Calculated properties

With GFN1-xTB (tight binding), we obtain for an aluminum dopant on a silicon site (next to 4 Ge) in Si$_{3}$CGe$_{2}$ [I$\bar{4}$m2, #119] (16.7% Al) a density of states within about 0.4 eV of the Fermi energy of 0.247 states/eV per atom.
With r2SCAN, we obtain for WN (10$\bar{1}$0) [P6$_{3}$mc, #186] (7.5 Å film) a density of states within about 0.4 eV of the Fermi energy of 0.528 states/eV per atom.
With PBEsol, we obtain for Fe$_{4}$STe$_{3}$ [Fmm2, #42] a density of states within about 0.4 eV of the Fermi energy of 0.853 states/eV per atom, a spin polarization near the Fermi level of -7.87 % and a max. atomic spin moment m$_{s}$ of 1.689 μ_B.
With PBE, we obtain for Cd substituting for Pd in PdPt3 [Pm-3m] (11.1% Cd) (remark: doubtful) a density of states within about 0.4 eV of the Fermi energy of 1.450 states/eV per atom.
With PBEsol, we obtain for a gallium dopant on a cobalt site (6-fold site) in Co$_{9}$S$_{8}$ [I4/mmm, #139] (1 in 18) a density of states within about 0.4 eV of the Fermi energy of 0.539 states/eV per atom.
Calculations on the neutral oxygen vacancy (next to 1 Hf, 1 Ti and 1 V) in VTi$_{2}$HfO$_{8}$ [Cmmm, #65] (24-atom cell) with r2SCAN (remark: doubtful: the average over energy may be far from the value at the Fermi level itself, and can even change the other way) yield a density of states within about 0.4 eV of the Fermi energy of 0.156 states/eV per atom.
Calculations on Sb substituting for Bi in rhombohedral Bi [R-3m] (3.12% Sb) with LAK yield a density of states within about 0.4 eV of the Fermi energy of 0.159 states/eV per atom.
With PBEsol, we obtain for the neutral platinum vacancy in PtVTi$_{2}$ [Fm$\bar{3}$m, #225] (32-atom cell) a density of states within about 0.4 eV of the Fermi energy of 1.030 states/eV per atom, a spin polarization near the Fermi level of -37.37 %, a net spin magnetisation per cell of 9.839 μ_B and a max. atomic spin moment m$_{s}$ of 1.522 μ_B.
With PBE+D3, we obtain for a sheet of CuSn3O4 a density of states within about 0.4 eV of the Fermi energy of 0.246 states/eV per atom.
Calculations on Ti2Mo2C3Si [P63/mmc] with WC yield a density of states within about 0.4 eV of the Fermi energy of 0.455 states/eV per atom.
With WC, we obtain for a neutral tantalum-on-zirconium antisite in ZrTa$_{2}$HfSi$_{4}$ [Pmm2, #25] (32-atom cell) a density of states within about 0.4 eV of the Fermi energy of 0.476 states/eV per atom.
Calculations on NbMoN2 [P-6m2] with r2SCAN yield a density of states within about 0.4 eV of the Fermi energy of 0.564 states/eV per atom.
Calculations on a zirconium dopant on a hafnium site in Ti$_{3}$HfCN [Amm2, #38] (1 in 4) with PBEsol yield a density of states within about 0.4 eV of the Fermi energy of 0.580 states/eV per atom.
With revPBE+D3(BJ), we obtain for a neutral In vacancy in AuAg9In2 [P4/mmm] (24-atom cell) a density of states within about 0.4 eV of the Fermi energy of 0.258 states/eV per atom.
Calculations on a neutral carbon-on-nitrogen antisite (site 1 of 2) in Ti$_{4}$CN$_{3}$ [Cmmm, #65] (32-atom cell) with r2SCAN yield a density of states within about 0.4 eV of the Fermi energy of 0.341 states/eV per atom.
Calculations on AlLiGe [F$\bar{4}$3m, #216] with WC yield a density of states within about 0.4 eV of the Fermi energy of 0.044 states/eV per atom.
With PBEsol, we obtain for an antimony dopant on a selenium site in pyrite PdSe$_{2}$ (3.12% Sb) a density of states within about 0.4 eV of the Fermi energy of 0.559 states/eV per atom.
With PBE+D3(BJ), we obtain for a bromine dopant on a sulfur site (site 4 of 4) in VMoS$_{4}$ [P$\bar{3}$m1, #164] (4.17% Br) a density of states within about 0.4 eV of the Fermi energy of 0.393 states/eV per atom, a spin polarization near the Fermi level of -8.72 %, a net spin magnetisation per cell of 3.744 μ_B and a max. atomic spin moment m$_{s}$ of 0.625 μ_B.
With LDA, we obtain for a neutral carbon-on-tin antisite (4-fold site) in Sn$_{2}$Si$_{4}$C$_{5}$Ge [Pm, #6] (24-atom cell) a density of states within about 0.4 eV of the Fermi energy of 0.141 states/eV per atom.
Calculations on a tungsten dopant on a zirconium site in Al$_{3}$Zr [C2/m, #12] (1 in 8) with r2SCAN yield a density of states within about 0.4 eV of the Fermi energy of 0.283 states/eV per atom.
With r2SCAN, we obtain for a silver dopant on an iridium site (next to 3 Ga and 6 Th) in GaIrTh [P31m, #157] (1 in 9) a density of states within about 0.4 eV of the Fermi energy of 0.573 states/eV per atom.
Calculations on RuTiZrSr$_{3}$O$_{9}$ [P3m1, #156] with PBE yield a density of states within about 0.4 eV of the Fermi energy of 0.198 states/eV per atom, a spin polarization near the Fermi level of -63.92 % and a max. atomic spin moment m$_{s}$ of 1.385 μ_B.
With AM05, we obtain for a neutral interstitial carbon atom in Zn$_{4}$Th [I4/mmm, #139] (under -1.5% of biaxial strain in the (001) plane, 25-atom cell) a density of states within about 0.4 eV of the Fermi energy of 0.476 states/eV per atom.
With PBE, we obtain for a neutral interstitial hydrogen atom in GeSi$_{2}$C$_{2}$Sn [P3m1, #156] (24-atom cell) a density of states within about 0.4 eV of the Fermi energy of 0.084 states/eV per atom.
Calculations on a neutral silver-on-zinc antisite in Ag$_{3}$Zn [P6$_{3}$/mmc, #194] (24-atom cell) with PBEsol (remark: doubtful) yield a density of states within about 0.4 eV of the Fermi energy of 0.254 states/eV per atom.
Calculations on AuAl$_{7}$Sc$_{8}$ [I4/mmm, #139] (close pair) with r2SCAN yield a density of states within about 0.4 eV of the Fermi energy of 0.529 states/eV per atom.
With PBEsol, we obtain for Zn substituting for Ni in CoNiSi2 [Pmn21] (12.5% Zn) a density of states within about 0.4 eV of the Fermi energy of 0.319 states/eV per atom.
With PBE, we obtain for a silver dopant on a nickel site (next to 4 Ni, 3 Pt and 3 Si) in Ni$_{5}$Pt$_{2}$IrSi$_{4}$ [P3m1, #156] (20% Ag) a density of states within about 0.4 eV of the Fermi energy of 0.395 states/eV per atom.
Calculations on AuAl$_{3}$ [Pm$\bar{3}$m, #221] with PBEsol yield a density of states within about 0.4 eV of the Fermi energy of 0.412 states/eV per atom.
Calculations on the neutral aluminum vacancy (site 2 of 2) in Al$_{3}$MgB$_{8}$ [Pmmm, #47] (48-atom cell) with PBEsol yield a density of states within about 0.4 eV of the Fermi energy of 0.113 states/eV per atom.
With LDA, we obtain for Ni$_{4}$Pt$_{2}$RuCoSi$_{8}$ [Cm, #8] a density of states within about 0.4 eV of the Fermi energy of 0.346 states/eV per atom.
With r2SCAN, we obtain for an oxygen dopant on a nitrogen site in theta-TaN (25% O) a density of states within about 0.4 eV of the Fermi energy of 0.318 states/eV per atom.